Simulation summary

Task: estimate the SevenNet-l3i5 (machine-learned potential) result for NbW3Co8 (space group P-4m2).
Answer: formation energy referenced to the Fd-3m phases of NbCo2 and WCo2 3.194 meV/atom

Q: What does HISS give for NbWCo4 (space group F-43m) (remark: doubtful: it includes the strain energy of another functional's geometry)?
A: The formation energy referenced to the Fd-3m phases of NbCo2 and WCo2 is -293.2 meV/atom.

Task: estimate the r2SCAN meta-GGA result for Nb7WCo16 (space group P-43m) (remark: doubtful: the cell and its end members may not have kept one structure).
Answer: formation energy referenced to the Fd-3m phases of NbCo2 and WCo2 17.31 meV/atom